First-principles data

gas-phase reaction ZnCl(NiPr2) → ZnCl + NiPr2 by PBE0-D3(BJ) (remark: not checked against measurements) -> bond-breaking enthalpy at 298 K 278.2 kJ/mol, entropy of reaction at 298 K and 1 bar 164 J/(mol K)
low-density amorphous InGaZnO4 (4.75 g/cm³), O atom (bonded to 2 In, 1 Ga and 1 Zn; 2.68 Å from the defect) at an O vacancy (charge 0; the missing O was bonded to 1 In, 1 Ga and 2 Zn; nearest metals Zn at 2.1 Å, Ga at 2.2 Å, In at 2.3 Å, Zn at 2.4 Å and Zn at 3.0 Å) by r²SCAN (remark: not checked against measurements; a learned potential made the glass; with the core hole its sign may differ) -> initial-state O 1s core-level binding energy shift relative to the O average in the defect-free film -0.04 eV, O 1s binding energy shift in the initial-state approximation, relative to the same atom without the defect 0.21 eV
Dy2 O3 (Ia-3), substitutional As impurity at the Dy site (As(Dy)), on the 8a site with 6 O neighbours at a mean 2.28 Å by r2SCAN with HSE06 band edges -> zero-phonon line energy E_ZPL for capture of a hole by the defect with charge -2 3.94 eV, lattice relaxation energy for hole capture by the -2 charge state 1.07 eV, mean phonon energy ħω for hole capture at q = -2 45 meV, S (Huang–Rhys, lower bound) for h⁺ capture at q = -2 23.9, classical barrier ΔEb for non-radiative hole capture in the -2 charge state 1.93 eV, PL band width W(300 K) for hole capture by the -2 state 0.62 eV
Ga1 P1 (F-43m), in tension along [110], other stresses relaxed by HSE06 on r2SCAN geometries (remark: on a coarse k-mesh that may miss the band edges) -> energy gap Eg at the strain of maximum r2SCAN stress 0.34 eV
lone Ru adatom on F/Si(111) with every first-layer Si atom bearing one F by rev-vdW-DF2 (remark: the same calculation in r2SCAN+rVV10 missed its lab check on barriers; it lies within the top layers, so is no ordinary adatom; an idealized termination) -> Ed (hopping, easiest direction) 1.795 eV
a free-standing (101) film of 2 cation layers cut from tetragonal (P42/nmc) Hf0.5Zr0.5O2, indexed on a 3.6 × 3.6 × 5.2 Å cell, Hf and Zr in alternate planes, with 4 H2O taken up on each face per 45 Å² cell by r2SCAN+rVV10 (remark: not checked against measurements) -> diagonal component of the surface stress tensor along the 7.16 Å cell edge (tension positive) -1.04 N/m, in-plane surface stress normal to the 7.16 Å lattice vector (positive = tensile) 1.43 N/m, magnitude of the surface shear stress along the 7.16 Å cell edge 0.00 N/m
Ga2 Li1 Rh1 (Fm-3m), averaged over orientations, single crystal with fully diffuse surfaces by PBEsol + a Boltzmann size-effect model (remark: not checked against measurements; its bulk resistivity comes from a calculation that missed its lab check) -> film resistivity ρ at t = 5 nm, T = 295 K 23.7 μΩ-cm, film resistivity ρ at t = 10 nm, T = 295 K 19.7 μΩ-cm, film resistivity ρ at t = 20 nm, T = 295 K 17.8 μΩ-cm, film resistivity ρ at t = 50 nm, T = 295 K 16.7 μΩ-cm
solid Co(C12H13)2 (C12H13 has SMILES Cc1cc2c(C)ccc(C)[c-]2c1), molecular crystal, space group P-1, 1 formula unit per primitive cell by PBE0-D4//rev-vdW-DF2 (remark: the same calculation in rev-vdW-DF2 missed its lab check on differences between like compounds) -> ΔE_sub (static, no vibrations) 109.8 kJ/mol, Δ_subH at 298 K (approximated by static Δ_subE − 2RT) 104.9 kJ/mol, D4 dispersion contribution to the static sublimation energy 126.9 kJ/mol
two-atom system of uncharged Cl and Nb in free space, lowest electronic state found, classical scattering by the repulsive part of the potential, by centre-of-mass energy by scalar-relativistic ωB97M-V (remark: not checked against measurements) -> momentum-transfer cross section at 100 eV 3.99 Å², momentum-transfer cross section at 300 eV 2.43 Å², momentum-transfer cross section at 1000 eV 1.21 Å², momentum-transfer cross section at 3000 eV 0.580 Å²
two-atom system of uncharged F and Ba in free space, lowest electronic state found, relative to the separate atoms by scalar-relativistic LDA (remark: not checked against measurements) -> interatomic potential at 1.8 Å -5.832 eV
surface reaction H2* + F* → HF* + H* on the Al-terminated RuAl(100) surface by harmonic transition-state theory on RPBE//rev-vdW-DF2 -> log10 k_fwd (s⁻¹ per site, unit coverages) at 200 °C -6.4, log10 k_fwd (s⁻¹ per site, unit coverages) at 300 °C -3.7, log10 k_fwd (s⁻¹ per site, unit coverages) at 400 °C -1.8
LaRh3B2 (P6/mmm), r2SCAN structure by r2SCAN + spin-orbit coupling + Boltzmann transport with a constant mean free path (remark: not checked against measurements) -> orbital MR (B ⊥ I, Bλ = 100 T nm, three-axis average) 0.81 %, orbital MR (B ⊥ I, Bλ = 1000 T nm, three-axis average) 36 %, orbital Δρ/ρ (B ∥ I, three-axis average, Bℓ = 100 T nm) 0.37 %, orbital Δρ/ρ (B ∥ I, three-axis average, Bℓ = 1000 T nm) 11 %